Computed values

Task: estimate the PBEsol result for Hf₃TiS₈ in R-3m.
Answer: calculated band gap 0.00 eV

Q: What does HSE06 give for γ-Si3N4 in Fd-3m (+2.4% uniaxial strain along [001])?
A: The calculated band gap is 4.54 eV.
As measured, unstrained Si3N4 (γ, spinel, Fd-3m) has a band gap of 5.05 eV.

Task: estimate the HSE06 result for Sc₅C₃N in P6₃mc (+1.5% [0001]/[1-100] shear strain).
Answer: calculated band gap 0.66 eV

Q: What does r²SCAN give for WC-type hafnium monosulfide?
A: The density of states within about 0.4 eV of the Fermi level is 0.100 states/eV per atom and the highest zone-centre vibration of the computed cell is 351.4 cm⁻¹.